1. LaTiNiAs2 (lanthanum titanium nickel arsenide) (I-4m2), lattice parameters set to SrTiNiAs2 values: DFT (PBEsol) out-of-plane (c-axis) ρλ product 19.78 10⁻¹⁶ Ω m²
2. HfSnPtSe6 (R3), +1.2% biaxial strain in the (0001) plane: r2SCAN+D3(BJ) strain perpendicular to the (0001) plane -1.204 %
3. EuSc2O4I (P4/mmm): DFT (r2SCAN) maximum atom-resolved spin moment 5.886 μ_B
4. ZrGe2S5Te (Cm): r2SCAN+rVV10 ΔHf -0.7 eV/atom